DFT results

DD-r2SCAN gives the point defect Pd_Hf in monoclinic HfO₂ (μ_tot(q = -3) = 1 μB, μ_tot(q = -4) = 0 μB) (remark: it has rearranged away from the named sites; a lower electronic state was found; such values missed their lab check) a relaxation energy (charge -3, from the geometry of charge -4) of 2.05 eV and a relaxation energy (charge -4, from the geometry of charge -3) of 1.98 eV.